formula, space group, functional, remark, theoretical electronic band gap [eV]
Rb2PaAt6, Fm-3m, HSE06 hybrid DFT, -, 3.1
BiNb3(PO4)6, R3, HSE06 hybrid DFT, -, 3.8
In3CrF6, P4/mnc, HSE06 hybrid DFT, -, 2.5
Na2CuMnBr6, P1, HSE06 hybrid DFT, -, 1.7
Bi8Rh8O27, "R3m, no. 160", r2SCAN meta-GGA, -, 0.0
FeAuO3, C2/m, HSE06 hybrid DFT, -, 1.9
Y3RuI3, "P2_1/m, no. 11", HSE06 hybrid DFT, -, 0.0
Ca2NiRhN2, "Pmmm, no. 47", r2SCAN meta-GGA, -, 0.0
TlCo(SO4)2, "C2/m, no. 12", HSE06 hybrid DFT, -, 2.3
Pd3Pt2Zn2, C2/m, r2SCAN meta-GGA, -, 0.0
K3Er2SbTe6, "C2/m, no. 12", HSE06 hybrid DFT, 4f levels left out, 2.5
InAl4S7, Pmn21, HSE06 hybrid DFT, -, 1.4